Computed values

| compound | space group | functional | cohesive energy per unit volume from diffusion Monte Carlo [eV/Å³] |
|---|---|---|---|
| LiScO2 | I4_1/amd, tetragonal | derived from r2SCAN and from diffusion Monte Carlo on cohesion (with LDA's fixed nodes) | 0.595 |
| layered α-LiAlO2 | - | derived from r2SCAN and from diffusion Monte Carlo on cohesion (with LDA's fixed nodes) | 0.710 |